Calculated properties

In-Ga-Zn oxide (amorphous, 4:2:3 metal atomic ratio), In atom (bonded to 5 O; 3.97 Å from the defect) at interstitial H (charge -1; as a hydroxyl; nearest metals Zn at 2.6 Å, In at 2.6 Å, In at 2.7 Å, Ga at 2.8 Å and Ga at 3.1 Å) by r²SCAN (remark: not checked against measurements; a learned potential made the glass; it may ionize in a larger cell; metals trap two of the electrons, and in HSE06 such forms are almost never as stable as charge +1; without the cell's charged background, about 0.2 eV higher per unit of positive charge; with the core hole its sign may differ) -> initial-state In 1s core-level binding energy shift relative to the In average in the defect-free film -0.35 eV, initial-state chemical shift of the In 1s XPS binding energy from the same atom's defect-free value -0.01 eV
ZnO, Ag substitutional on Zn, charge +1, spin 1, about Cs symmetry, nucleus: Ag with 4 O at 2.08 to 2.13 Å, part of the defect and with the most spin by HSE06 -> Voronoi spin population of the atom 0.604 electrons, s-projected spin magnetization within the atom's PAW sphere -0.013 electrons, atomic p spin population ρp (PAW sphere) 0.010 electrons, d-projected spin magnetization within the atom's PAW sphere 0.587 electrons, f-orbital spin population in the atom's PAW sphere 0.001 electrons
tetragonal (P42/nmc) HfO2 with Al on 3.12% of the cation sites, Gd on 3.12% of the cation sites and compensating vacancies on 1.56% of the O sites, stress-free, one quasi-random Hf30AlGdO63 cell by HSE06 on r2SCAN+rVV10 geometries (remark: not checked against measurements; the tetragonal cell is distorted, and is tetragonal only on average; 4f levels left out) -> calculated Eg (counting any defect levels) 6.10 eV
Si(111), with one H on each top Si atom, etch step H2O2(g) → H2O (near the surface, with no covalent bond to it) + O (on its neighbour Si and the site's own Si), with the surface's Si-Si (the named bond) parted (the first reaction of H2O2 near the Si-Si back bond of (*Si)2SiF2; once the site has reacted with 1 HF), 1.15 nm² cell by transition-state theory on HSE06-D3(BJ)//r2SCAN+rVV10 (remark: r2SCAN+rVV10 missed its lab check on barriers; another bond may react more easily) -> log10 of the rate in s⁻¹ at which a free site reacts over the barrier with the gas at 1 Torr, 25 °C -5.7, log10 of the rate in s⁻¹ at which a free site reacts over the barrier with the gas at 1 Torr, 250 °C -2.6, log10 of the rate in s⁻¹ at which a free site reacts over the barrier with the gas at 1 Torr, 600 °C -0.7, log10 of the unimolecular rate constant in s⁻¹ at 25 °C, adsorbed state to transition state 0.8, log10 of the unimolecular rate constant in s⁻¹ at 250 °C, adsorbed state to transition state 5.4